| Compound | Space group | Case | Functional | Remark | Result | expt. |
|---|---|---|---|---|---|---|
| Ca₂(Se₂O₅)(SeO₃) | No. 2 | native Ca interstitial (Caᵢ) | r2SCAN with HSE06 band edges | further charges may be stable | number of singly occupied orbitals in the +2 charge state 0.00; number of singly occupied orbitals in the +1 charge state 1; number of singly occupied orbitals in the 0 charge state 0.00 | - |
| Ca₃Ni₄Ga₄(100) surface | No. 217 | outermost layer 3 Ca, subsurface 2 Ni and, on the other side, outermost layer 2 Ni, subsurface 2 Ga | DFT (r2SCAN) | - | mean E_surf 1.42 J m⁻²; half the trace of the mean surface stress tensor (tensile positive) 0.3 N/m | - |
| SmCu₂Ge₂(101) surface | No. 139 | outermost layer half a plane of Sm, subsurface Cu | DFT (r2SCAN) | - | WF 2.83 eV | - |
| Ni₀.₈₇₅Cu₀.₁₂₅WO₄ | No. 13 | disordered solid solution | r2SCAN+U | - | V/N 10.7 Å3/atom | - |
| Sc₂TeO₆ | No. 136 | Sc vacancy (VSc) | r2SCAN with HSE06 band edges | further charges may be stable | number of singly occupied orbitals in the +3 charge state 0.00; number of singly occupied orbitals in the +1 charge state 0.00; number of singly occupied orbitals in the -2 charge state 1; number of singly occupied orbitals in the -3 charge state 0.00 | - |
| L10 NiPt | P4/mmm | dilute Sc solute | DFT (r2SCAN) | it replaces Ni | ΔH_soln (at solute saturation) 1.08 eV; ΔV 7.7 Å³ per solute atom | - |
| Zn4Se3S | P-43m | interstitial Se, in the growth that favours it most | r2SCAN with HSE06 band edges | - | formation energy ΔEf with the Fermi level at the center of the bandgap 2.43 eV | - |
| HfTiO₄ | No. 88 | neutral O vacancy (VO), O-rich | DFT (r2SCAN) | - | ΔEf 5.89 eV | - |
| MgHf₂O₅ | No. 63 | native O interstitial (Oᵢ) | hybrid DFT (HSE06) | - | transition level ε(2-/-) measured from the VBM 3.71 eV; transition level ε(2-/-) measured down from the CBM 2.74 eV | - |
| LaV₂O₆(IO₃) | No. 57 | H at an interstitial site (Hᵢ) | r2SCAN with HSE06 band edges | further charges may be stable | transition level ε(0/+) measured from the VBM 2.50 eV; donor ionization energy (0/+) 1.46 eV | - |
| BaZnAsF | No. 129 | C substitutional on As (CAs), in the growth that favours it most | r2SCAN with HSE06 band edges | further charges may be stable | formation energy ΔEf with the Fermi level at the center of the bandgap 2.96 eV | - |
| CaC₂S₂O₆F₆ | No. 148 | - | r2SCAN+rVV10 | - | layer height h from lowest to highest nucleus 8.07 Å; monolayer strain on release from the crystal 0.0 %; interlayer spacing in the crystal 10.39 Å; shortest interlayer contact distance d_min 2.95 Å | - |
| BaLaCuS₃(100) surface | No. 62 | outermost layer Ba, subsurface S, LaS, Cu and S, from the bulk band edges | DFT (r2SCAN) | - | CBM depth below vacuum 0.85 eV | - |
| YbSn(001) surface | No. 123 | outermost layer Yb, subsurface Sn | DFT (r2SCAN) | - | WF 3.55 eV | - |
| BaPtAuSn2 | P4/nmm | (001) surface, ending in half a plane of Au over Sn | DFT (r2SCAN) | - | specific surface energy 0.88 J m⁻² | - |
| AgCd₂InSe₄ | No. 121 | Mg substitutional on In (MgIn) | r2SCAN+rVV10 with HSE06 band edges | - | acceptor ionization energy (-/0) 0.07 eV; transition level ε(-/0) measured down from the CBM 1.13 eV | - |
| 2H-SiC | No. 186 | Si vacancy (VSi) | r2SCAN with HSE06 band edges | - | spectral width of the emission at T = 300 K (e⁻ capture, initial q = +2) 0.41 eV | - |
| YSi₃N₅ | No. 19 | vanadium substitutional on Y | hybrid DFT (HSE06) | - | transition level ε(+/2+) measured from the VBM 0.47 eV; transition level ε(+/2+) measured down from the CBM 4.67 eV; transition level ε(0/+) measured from the VBM 0.74 eV; donor ionization energy (0/+) 4.40 eV; acceptor ionization energy (-/0) 2.40 eV; transition level ε(-/0) measured down from the CBM 2.74 eV | - |
| SrY₂F₈ | No. 12 | F vacancy (VF), site 8j at 0.19 0.14 0.57 | r2SCAN with HSE06 band edges | further charges may be stable | ZPL position for hole capture by a center of charge 0 7.54 eV; Franck-Condon shift dFC for capture of a hole by a center of charge 0 2.09 eV; average phonon energy ⟨ħω⟩ for hole trapping at a defect of charge 0 37 meV; Huang–Rhys factor S (lower bound, hole capture, q = 0) 56.2; classical barrier ΔEb for non-radiative hole capture in the 0 charge state 3.57 eV; luminescence band maximum for radiative capture of a hole by the defect with charge 0 5.46 eV | - |
| high cristobalite (SiO₂) | - | (111) surface, outermost layer half a plane of O, subsurface Si, from the bulk band edges | DFT (r2SCAN) | - | IP 10.47 eV | SiO2 (amorphous): ionisation energy 9.4 eV |
| Ti3Te4 | C2/m | (40-1) surface, ending in half a plane of TiTe2 over Ti | r2SCAN+rVV10 | - | specific surface energy 0.67 J m⁻² | - |
| Cd3ZnTe4 | P-43m | Te on Cd's site | r2SCAN+rVV10 with HSE06 band edges | further charges may be stable | transition level ε(+/2+) measured from the VBM 0.18 eV; transition level ε(+/2+) measured down from the CBM 1.53 eV; transition level ε(0/+) measured from the VBM 0.47 eV; donor ionization energy (0/+) 1.24 eV; transition level ε(2-/0) measured from the VBM 1.35 eV; transition level ε(2-/0) measured down from the CBM 0.36 eV | - |
| BaTi₄(PO₄)₆(101̄1) surface | No. 148 | outermost layer O, subsurface O, PO₂ and Ti | DFT (r2SCAN) | - | specific surface energy 1.30 J m⁻² | - |
| C36 Laves phase HfZn₂(101̄0) surface | - | outermost layer half a plane of Zn, subsurface Hf₂Zn₃ | DFT (r2SCAN) | - | isotropic part of the surface stress tensor (positive for tension) 1.3 N/m | - |